Calculated properties

r²SCAN gives K2HfH4F2 in Amm2, orthorhombic (remark: doubtful: the cell and its end members may not have kept one structure) a ΔE_mix vs. P-62m K2HfH6 and P-62m K2HfF6 of -4.517 meV atom⁻¹.